DFT results

Yb₂Pd₃Ge₅ [No. 72] by r²SCAN -> elastic constant C44 46.1 GPa, elastic constant C55 24.3 GPa, elastic constant C66 41.7 GPa
Ca₂PdAu₃Al₄ [No. 115] by r²SCAN -> elastic constant C11 123 GPa, elastic constant C12 50.8 GPa, elastic constant C13 88.5 GPa, elastic constant C33 118 GPa, elastic constant C44 31.9 GPa, elastic constant C66 23.6 GPa
C₁₆H₆CoN₁₀ [No. 14] by r2SCAN+rVV10 -> elastic constant C44 7.3 GPa, elastic constant C55 13.0 GPa, elastic constant C66 7.5 GPa, elastic constant C15 -6.5 GPa, elastic constant C25 -7.9 GPa, elastic constant C35 -13.2 GPa
Sc₂Ni₂In [No. 65] by r²SCAN -> elastic constant C11 120 GPa, elastic constant C12 87.6 GPa, elastic constant C13 87.5 GPa, elastic constant C22 176 GPa, elastic constant C23 63.0 GPa, elastic constant C33 124 GPa
ZrF4 [C2/c] by r²SCAN -> elastic constant C46 -2.8 GPa
α-YbPdSn by r²SCAN -> elastic constant C11 134 GPa, elastic constant C12 59.7 GPa, elastic constant C13 76.4 GPa, elastic constant C33 89.6 GPa, elastic constant C44 45.2 GPa
La6As2P3S [C2/m] by r2SCAN+rVV10 -> elastic constant C46 -9.2 GPa
Pd2Si [R-3m] by r²SCAN -> elastic constant C11 267 GPa, elastic constant C12 160 GPa, elastic constant C13 133 GPa, elastic constant C33 154 GPa, elastic constant C44 80.4 GPa, elastic constant C14 4.2 GPa
Sc5Al [Cmmm] by r²SCAN -> elastic constant C44 57.0 GPa, elastic constant C55 56.5 GPa, elastic constant C66 57.4 GPa
PdAl₂Cl₈ [No. 14] by r2SCAN+rVV10 -> elastic constant C44 5.1 GPa, elastic constant C55 7.3 GPa, elastic constant C66 9.7 GPa, elastic constant C15 0.4 GPa, elastic constant C25 1.6 GPa, elastic constant C35 2.3 GPa
Y2PtAgAl4 [Amm2] by r²SCAN -> elastic constant C44 57.1 GPa, elastic constant C55 65.6 GPa, elastic constant C66 97.1 GPa
LaAgZn11 [C2/m] by r²SCAN -> elastic constant C44 76.3 GPa, elastic constant C55 49.4 GPa, elastic constant C66 45.8 GPa, elastic constant C15 1.0 GPa, elastic constant C25 -0.1 GPa, elastic constant C35 1.8 GPa
MnRh₄ [No. 87] by r²SCAN -> elastic constant C16 -29.1 GPa
Ba₆Pd₂Ag [No. 162] by r²SCAN -> elastic constant C11 29.0 GPa, elastic constant C12 12.5 GPa, elastic constant C13 10.8 GPa, elastic constant C33 27.8 GPa, elastic constant C44 7.8 GPa, elastic constant C15 -0.8 GPa
BaCoAuP [No. 129] by r²SCAN -> elastic constant C11 141 GPa, elastic constant C12 42.8 GPa, elastic constant C13 48.5 GPa, elastic constant C33 113 GPa, elastic constant C44 19.1 GPa, elastic constant C66 58.4 GPa
BaMn(CO₃)₂ [No. 148] by r2SCAN+U -> elastic constant C11 158 GPa, elastic constant C12 68.5 GPa, elastic constant C13 49.2 GPa, elastic constant C33 70.8 GPa, elastic constant C44 19.5 GPa, elastic constant C14 12.8 GPa